First-principles data

wurtzite AlN (space group P63mc), S on N's site next to Zr on Al's site, charge -1, spin 1/2, about C1 symmetry, nucleus: Al with 4 N at 1.82 to 1.91 Å, 3.12 Å from the atom with the most spin; HSE (remark: the ground state is unsure; the isotropic part lacks core polarization); isotropic ²⁷Al HFCC: 7.81 MHz; axial part b of the aluminum-27 hyperfine interaction (A∥ = A_iso + 2b): 1.03 MHz